First-principles data

- amorphous Ge0.25Sb0.09Te0.05Se0.61: r2SCAN+rVV10 (remark: a learned potential made the glass) site-averaged Ge Born charge 2.42 e, site-averaged Sb Born charge 2.65 e, site-averaged Se Born charge -1.35 e, site-averaged Te Born charge -0.22 e
- amorphous Al58Sr22Hf20 oxide: r2SCAN+rVV10 (remark: a learned potential made the glass) site-averaged Al Born charge 2.69 e, site-averaged Hf Born charge 4.45 e, site-averaged O Born charge -2.01 e, site-averaged Sr Born charge 2.47 e
- amorphous In0.9Si0.1O1.55: r2SCAN+rVV10 (remark: a learned potential made the glass) site-averaged In Born charge 3.25 e, site-averaged O Born charge -2.10 e, site-averaged Si Born charge 3.25 e
- amorphous Si62Al38 oxynitride with 43% N: r2SCAN+rVV10 (remark: a learned potential made the glass) site-averaged Al Born charge 2.78 e, site-averaged N Born charge -2.24 e, site-averaged O Born charge -1.91 e, site-averaged Si Born charge 3.21 e
- amorphous Si0.51B0.34Ge0.15O1.83: r2SCAN+rVV10 (remark: a learned potential made the glass; the cells have voids) site-averaged B Born charge 2.17 e, site-averaged Ge Born charge 3.18 e, site-averaged O Born charge -1.56 e, site-averaged Si Born charge 3.23 e
- amorphous Ga0.12As0.33Se0.55: r2SCAN+rVV10 (remark: a learned potential made the glass) site-averaged As Born charge 1.43 e, site-averaged Ga Born charge 2.50 e, site-averaged Se Born charge -1.40 e
- amorphous In78Sn22 oxide: r2SCAN+rVV10 (remark: a learned potential made the glass) site-averaged In Born charge 3.27 e, site-averaged O Born charge -2.13 e, site-averaged Sn Born charge 4.00 e
- amorphous hafnium aluminum oxynitride (Al/(Hf+Al) = 0.11, N/(N+O) = 0.07): r2SCAN+rVV10 (remark: a learned potential made the glass) site-averaged Al Born charge 3.00 e, site-averaged Hf Born charge 4.98 e, site-averaged N Born charge -3.03 e, site-averaged O Born charge -2.49 e
- amorphous Si0.66Ca0.34O1.66: r2SCAN+rVV10 (remark: a learned potential made the glass) site-averaged Ca Born charge 2.35 e, site-averaged O Born charge -1.72 e, site-averaged Si Born charge 3.11 e
- amorphous silicon aluminum oxynitride (Al/(Si+Al) = 0.13, N/(N+O) = 0.06): r2SCAN+rVV10 (remark: a learned potential made the glass) site-averaged Al Born charge 2.66 e, site-averaged N Born charge -1.92 e, site-averaged O Born charge -1.65 e, site-averaged Si Born charge 3.20 e
- amorphous Ta0.95Al0.05O2.45: r2SCAN+rVV10 (remark: a learned potential made the glass) site-averaged Al Born charge 3.37 e, site-averaged O Born charge -2.49 e, site-averaged Ta Born charge 6.25 e
- amorphous Ag0.07Ge0.07Sb0.25Se0.61: r2SCAN+rVV10 (remark: a learned potential made the glass) site-averaged Ag Born charge 1.01 e, site-averaged Ge Born charge 2.59 e, site-averaged Sb Born charge 3.22 e, site-averaged Se Born charge -1.74 e
- amorphous Si0.77P0.23O2.12: r2SCAN+rVV10 (remark: a learned potential made the glass) site-averaged O Born charge -1.57 e, site-averaged P Born charge 3.39 e, site-averaged Si Born charge 3.31 e
- amorphous Ta0.52Ba0.19Ti0.17Ge0.12O2.07: r2SCAN+rVV10 (remark: a learned potential made the glass) site-averaged Ba Born charge 2.89 e, site-averaged Ge Born charge 3.81 e, site-averaged O Born charge -2.33 e, site-averaged Ta Born charge 5.82 e, site-averaged Ti Born charge 4.91 e
- amorphous Hf0.37La0.31Al0.25Ba0.07O1.65: r2SCAN+rVV10 (remark: a learned potential made the glass) site-averaged Al Born charge 2.79 e, site-averaged Ba Born charge 2.80 e, site-averaged Hf Born charge 4.70 e, site-averaged La Born charge 4.12 e, site-averaged O Born charge -2.38 e
- amorphous Ta0.38Nb0.3Zr0.22Y0.1O2.29: r2SCAN+rVV10 (remark: a learned potential made the glass) site-averaged Nb Born charge 5.67 e, site-averaged O Born charge -2.45 e, site-averaged Ta Born charge 6.11 e, site-averaged Y Born charge 4.23 e, site-averaged Zr Born charge 5.43 e
- amorphous Si81La14Al5 oxynitride with 56% N: r2SCAN+rVV10 (remark: a learned potential made the glass) site-averaged Al Born charge 2.80 e, site-averaged La Born charge 4.00 e, site-averaged N Born charge -2.38 e, site-averaged O Born charge -2.03 e, site-averaged Si Born charge 3.22 e
- amorphous Nb0.38Ti0.28W0.18Zr0.16O2.37: r2SCAN+rVV10 (remark: a learned potential made the glass) site-averaged Nb Born charge 5.99 e, site-averaged O Born charge -2.45 e, site-averaged Ti Born charge 5.16 e, site-averaged W Born charge 6.08 e, site-averaged Zr Born charge 5.84 e
- amorphous La0.55Al0.4Ta0.05O1.55: r2SCAN+rVV10 (remark: a learned potential made the glass) site-averaged Al Born charge 2.67 e, site-averaged La Born charge 4.01 e, site-averaged O Born charge -2.29 e, site-averaged Ta Born charge 5.56 e
- amorphous As0.42Se0.58: r2SCAN+rVV10 (remark: a learned potential made the glass) site-averaged As Born charge 1.62 e, site-averaged Se Born charge -1.17 e
- amorphous Y0.9Hf0.1O1.55: r2SCAN+rVV10 (remark: a learned potential made the glass) site-averaged Hf Born charge 4.76 e, site-averaged O Born charge -2.45 e, site-averaged Y Born charge 3.69 e
- amorphous Hf0.82Mg0.1La0.08O1.86: r2SCAN+rVV10 (remark: a learned potential made the glass) site-averaged Hf Born charge 4.94 e, site-averaged La Born charge 4.37 e, site-averaged Mg Born charge 2.18 e, site-averaged O Born charge -2.48 e
- amorphous Si0.55Y0.36Mg0.09O1.73: r2SCAN+rVV10 (remark: a learned potential made the glass) site-averaged Mg Born charge 2.06 e, site-averaged O Born charge -1.88 e, site-averaged Si Born charge 3.19 e, site-averaged Y Born charge 3.67 e
- amorphous silicon strontium oxynitride (Sr/(Si+Sr) = 0.3, N/(N+O) = 0.18): r2SCAN+rVV10 (remark: a learned potential made the glass) site-averaged N Born charge -2.09 e, site-averaged O Born charge -1.81 e, site-averaged Si Born charge 3.08 e, site-averaged Sr Born charge 2.44 e
- amorphous Ga0.12Ge0.11As0.28Se0.49: r2SCAN+rVV10 (remark: a learned potential made the glass) site-averaged As Born charge 0.73 e, site-averaged Ga Born charge 2.60 e, site-averaged Ge Born charge 2.42 e, site-averaged Se Born charge -1.61 e
- amorphous hafnium aluminum oxynitride (Al/(Hf+Al) = 0.28, N/(N+O) = 0.5): r2SCAN+rVV10 (remark: a learned potential made the glass) site-averaged Al Born charge 2.92 e, site-averaged Hf Born charge 4.76 e, site-averaged N Born charge -3.13 e, site-averaged O Born charge -2.56 e
- In2O3-SiO2-Ga2O3-WO3 glass (32.8 mol% SiO2, 10.9 mol% WO3 and 8.6 mol% Ga2O3, balance In2O3): r2SCAN+rVV10 (remark: a learned potential made the glass) site-averaged Ga Born charge 3.06 e, site-averaged In Born charge 3.33 e, site-averaged O Born charge -2.04 e, site-averaged Si Born charge 3.31 e, site-averaged W Born charge 5.87 e
- amorphous silicon barium oxynitride (Ba/(Si+Ba) = 0.28, N/(N+O) = 0.4): r2SCAN+rVV10 (remark: a learned potential made the glass) site-averaged Ba Born charge 2.68 e, site-averaged N Born charge -2.24 e, site-averaged O Born charge -1.94 e, site-averaged Si Born charge 3.07 e
- amorphous Bi0.5Pb0.36Zr0.14O1.39: r2SCAN+rVV10 (remark: a learned potential made the glass; the cells have voids) site-averaged Bi Born charge 3.72 e, site-averaged O Born charge -2.56 e, site-averaged Pb Born charge 2.77 e, site-averaged Zr Born charge 5.00 e
- amorphous Ge0.29Sb0.18Se0.53: r2SCAN+rVV10 (remark: a learned potential made the glass) site-averaged Ge Born charge 2.20 e, site-averaged Sb Born charge 2.15 e, site-averaged Se Born charge -1.94 e
- amorphous Ge0.33Se0.67: r2SCAN+rVV10 (remark: a learned potential made the glass) site-averaged Ge Born charge 2.33 e, site-averaged Se Born charge -1.15 e
- amorphous Ta36Bi14Te50 oxide: r2SCAN+rVV10 (remark: a learned potential made the glass) site-averaged Bi Born charge 4.57 e, site-averaged O Born charge -2.44 e, site-averaged Ta Born charge 6.40 e, site-averaged Te Born charge 4.38 e